- orthorhombic Mo₂TiZrGe₂ (space group Pmn2₁): r2SCAN mean separation ⟨d⟩ between titanium and its 15 closest neighbors 3.082 Å